According to SOGGA, Au8CdInSb6 (Immm) (remark: doubtful: it includes the strain energy of another functional's geometry) has an energy of mixing from Au4InSb3 and Au4CdSb3 in the Cmmm structure of -1.343 meV/atom.

At the PET-OMat-S (machine-learned potential) level, a zinc atom occupying a cobalt lattice site (Zn(Co)) (next to 8 Co and 4 Rh) in Rh4Co5 (I4/mmm) (1 out of 15) shows a substitution energy of -0.26 eV.

At the DFT (PBEsol) level, a neutral vacant calcium site (Va(Ca)) in Ca6Ag16N (Im-3m) (46-site supercell, all Δμ = 0 relative to the elemental phases) shows a formation energy of 2.28 eV.

At the r²SCAN+SOC level, the neutral sulfur self-interstitial (S(i)) in Zr4SnS8 (R-3m) (26-site supercell, all Δμ = 0 relative to the elemental phases) (remark: doubtful: it includes the strain energy of another functional's geometry) shows a formation energy of 0.96 eV.

According to DFT-LDA, a (11-20)-oriented CdZn4S2Te3 surface (R3m) (4.2 Å thick) has an ionization potential of 5.88 eV.

According to r2SCAN meta-GGA, a rhenium atom occupying an aluminum lattice site (Re(Al)) (site 1 of 2) in D022 TaAl3 (1 out of 27) has a lattice constant a of 3.844 Å, a lattice constant c of 8.495 Å, a mean distance from the doped site to its 12 nearest neighbours of 2.790 Å and a change in volume per atom of 0.299 %.

According to DFT (PBEsol), Sc3ZnO (Pm-3m) has a volume of 16.0 Å³ per atom.

According to B1WC, LiFeC2O6 (R-3) (remark: not the ground state) has a calculated widest gap near the Fermi level of 2.692 eV, a calculated gap between filled and empty levels of 2.692 eV and a largest spin moment on one atom of 4.193 μB.

At the optB88-vdW level, a (110)-oriented Rh2ZnGe surface (Fm-3m) (8.4 Å thick) shows a work function of 5.10 eV.

At the DFT (PBEsol) level, a titanium atom occupying a manganese lattice site (Ti(Mn)) in a sheet of MnAsSe4 (x_Ti = 25%) shows a height between the outermost atoms of 3.125 Å, a mean distance from the doped site to its 6 nearest neighbours of 2.537 Å and a change in area per atom of 0.093 %.

According to DFT (PBEsol), a neutral O vacancy (next to 2 Mg) in MgAc2O4 (I4/mmm) (35-atom cell, from the pure elements) has a formation energy of 6.04 eV.

According to DD-RSH-CAM, ordered Cd0.75Zn0.25S (Amm2) has a calculated widest gap near the Fermi level of 2.753 eV and a calculated gap between filled and empty levels of 2.753 eV.

At the r2SCAN meta-GGA level, a neutral vacant silicon site (Va(Si)) (site 4 of 4) in ordered Sn0.2Si0.8 (Imma) (50-atom simulation cell) shows a mean outward shift of the defect site's first shell of neighbours of -0.319 Å and a largest shift of a host atom of 0.491 Å.

At the DFT (PBEsol) level, CoNiGeSi (Pmm2) shows a calculated band gap of 0.00 eV.

At the optB88-vdW level, a bismuth atom occupying a germanium lattice site (Bi(Ge)) in SrCu2GeSe4 (Ama2) (1 out of 4) (remark: doubtful: it includes the strain energy of another functional's geometry) shows a substitution energy of 0.86 eV.

At the DFT (PBEsol) level, a tungsten atom occupying a niobium lattice site (W(Nb)) (site 2 of 2) in Zr3TaNb2N6 (P3m1) (1 out of 8) shows a density of states within about 0.4 eV of the Fermi level of 0.328 states/eV per atom.

At the r2SCAN meta-GGA level, the (10-11) surface of Sc4S (R-3m) (5.8 Å film) (remark: doubtful: the cells may differ in a second way, such as a distortion that only some of them made, so their differences needn't come from the stated change) shows a density of states within about 0.2 eV of the Fermi level of 1.284 states/eV per atom.

According to r²SCAN+D3(BJ), a (100)-oriented GeSiC surface (I-4m2) (6.6 Å thick) has a surface energy of 1.64 J/m².

At the DFT-LDA level, neutral aluminum on the copper site (Al(Cu)) in AgCuAl6 (Fm-3m) (32-atom simulation cell) shows a density of states within about 0.4 eV of the Fermi level of 0.403 states/eV per atom.

At the DFT (PBEsol) level, a neutral vacant radium site (Va(Ra)) in Ra2YOsO6 (I4/mmm) (40-site supercell, all Δμ = 0 relative to the elemental phases) (remark: not the ground state) shows a formation energy of 5.04 eV.

At the HSE06+D3 level, SrH2S2 (P-3m1) shows a lattice constant a of 4.641 Å, a lattice constant c of 5.955 Å, a density of 2.298 g/cm³, a mean distance to the nearest neighbour of 1.671 Å and a mean spacing of the layers of 5.955 Å.

According to optB86b-vdW, the (010) surface of MgHg2S3 (Imm2) (18.4 Å film) has an ionization potential of 6.14 eV.

According to DFT (PBEsol), a neutral vacant carbon site (Va(C)) (next to 2 Ta and 4 Ti) in Ti5Ta3C4 (R3m) (24-atom simulation cell) has a density of states within about 0.4 eV of the Fermi level of 0.688 states/eV per atom.

According to HSE12s, a (110)-oriented Fe3AlSi2 surface (P4/mmm) (3.9 Å thick) (remark: doubtful: it includes the strain energy of another functional's geometry) has a surface energy of -0.20 J/m².

According to PET-OMAD-S (machine-learned potential), Zn2Sn2PSb3 (C2) has a formation energy of -0.05 eV per atom.

According to DFT-LDA, the (001) surface of VCoAs (Pnma) (6.8 Å film) has a density of states within about 0.2 eV of the Fermi level of 1.021 states/eV per atom, a spin polarisation near the Fermi level of -4.98 % and a largest spin moment on one atom of 1.175 μB.

At the r2SCAN meta-GGA level, the (010) surface of Ca2CrSbO6 (P21/c) (11.0 Å film) shows a mean distance to the nearest neighbour of 1.960 Å, a distance between the film's outermost nuclei of 10.47 Å and a shortest distance between two atoms of 1.674 Å.

According to DFT (PBEsol), ordered Hf1.5Zr0.5Al (P-3m1) has a calculated band gap of 0.00 eV.

According to optB88-vdW, V substituting for Ta in ZrTaS2Te2 (P3m1) (1 in 4) has a density of states within about 0.4 eV of the Fermi level of 0.433 states/eV per atom, a spin polarisation near the Fermi level of 12.36 %, a net spin moment of the cell of 2.9 μB and a largest spin moment on one atom of 2.205 μB.

At the HSE06+D3(BJ) level, a vanadium atom occupying a zirconium lattice site in ordered Zr0.5Ti0.5Se2 (P2/m) (1 out of 4) shows a substitution energy of 2.08 eV.

According to HSE06 hybrid DFT, the (010) surface of CsRbTlBi (Imm2) (12.5 Å film) has a calculated smallest direct gap of 0.418 eV.

At the DFT (PBEsol) level, ZrTi3Fe2As3 (Amm2) shows a density of states within about 0.4 eV of the Fermi level of 0.801 states/eV per atom, a spin polarisation near the Fermi level of -17.65 %, a shear modulus (Hill average) of 82.02 GPa, a Young's modulus (Hill average) of 211.2 GPa, a highest zone-centre vibration of the computed cell of 363.0 cm⁻¹ and a largest spin moment on one atom of 1.160 μB.